{"formula": "Pb4ZrTi3O12", "sg": "I4mm", "xc": "r2SCAN", "computed E_g (with SOC) [eV]": 2.40}
{"formula": "Ti2La2SiO9", "sg": "C2/m", "case": "(0 1 0) surface, terminated by Ti (out of TiO4) over 4 O (out of TiO4) and O", "xc": "r2SCAN", "outward displacement of the outermost Ti atoms relative to the slab centre [angstrom]": -0.22}